| crystal | symmetry | method | remark | total magnetic moment per atom [Bohr magnetons per atom] |
|---|---|---|---|---|
| copper(III) oxide | I-4m2 | r²SCAN | the magnetic order is undecided | 0.00 |
| CdSiSb2 | I-42d | r²SCAN+rVV10 | - | 0.00 |
| Pb₂TiVO₆ | P4mm | r²SCAN+U | - | 0.00 |
| GaAl₂SI₅ | P-1 | r²SCAN | - | 0.00 |
| Zr₄B₆Se | P-6m2 | r²SCAN | - | 0.00 |
| SrNd₃Ti₄O₁₂ | Pm | r²SCAN | 4f moments left out; the magnetic order is undecided | 0.15 |
| La2BiTh2O3NTe | Pm | HSE06 | - | 0.00 |
| PdTc2O8 | P-4 | vdW-DF3-opt2 | - | 0.00 |
| HfTa₂N₂ | R-3m | r²SCAN | - | 0.00 |
| ErSCl | Pmmn | r²SCAN+rVV10 | 4f moments left out | 0.00 |
| ordered Mg₀.₅Hg₀.₅Sb | P2₁/c | r²SCAN+rVV10 | - | 0.00 |
| Tl₂GeCl₆ | Fm-3m | r²SCAN+rVV10 | - | 0.00 |
| Ni₃Sc₁₂N₁₂H₂ | P2₁/m | r²SCAN | - | 0.03 |
| Ni₂CuZn₂Al₁₀ | Amm2 | GGA-PBEsol | - | 0.00 |
| Pb₂SnO₆ | C2/m | r²SCAN | - | 0.00 |
| AlSi4C4N | Pmc21 | r²SCAN | - | 0.00 |
| PtSnO₃ | R-3 | r²SCAN+rVV10 | - | 0.00 |
| SrCaCuSi | R3m | r²SCAN+rVV10 | the magnetic order is undecided | 0.12 |
| AgAuGa₂Te₄ | I-4 | HSE06+D3 | - | 0.00 |
| SrLaY₃Ge₃O₁₃ | P6₃ | r²SCAN | - | 0.00 |
| Cu₃Hg₂Ga₃Ge₄Te₁₆ | P-4 | r²SCAN | - | 0.00 |
| Hf₂Ta₂N₃ | I4/mmm | GGA-PBEsol | - | 0.00 |
| FeGaAl₂O₆ | R3 | r²SCAN+U | - | 0.00 |
| BiAlTeO6 | P-6c2 | r²SCAN | - | 0.00 |